Simulation summary

Formula	Symmetry	System	Functional	Nitrogen-14 hyperfine interaction tensor eigenvalue closest to zero [MHz]	Principal component of A(¹⁴N) with the second-largest magnitude [MHz]	Largest-magnitude principal value of the ¹⁴N hyperfine tensor [MHz]	Part of the ¹⁴N hyperfine constant a_iso due to core-electron spin polarization [MHz]
wurtzite GaN	-	B(Ga)-Be(Ga) complex, charge 0, spin 1/2, about Cs symmetry, nucleus: N with 1 B at 1.67 Å and 3 Ga at 1.98 to 2.00 Å, 2.51 Å from the atom with the most spin	HSE06	12.5	12.7	26.3	-4.36
cubic BN	F-43m	C(N)-Vac(B) complex, charge 0, spin 1, about C3v symmetry, nucleus: N with 3 B at 1.53 Å, with the most spin, mean of 3 alike	HSE06	10.2	10.5	55.6	-15.1
2H-AlN	-	Ge(Al)-Vac(Al) complex, charge -1, spin 1/2, about Cs symmetry, nucleus: N with 4 Al at 1.88 to 1.93 Å, 2.86 Å from the atom with the most spin, mean of 2 alike	HSE06	2.12	2.16	8.55	-1.94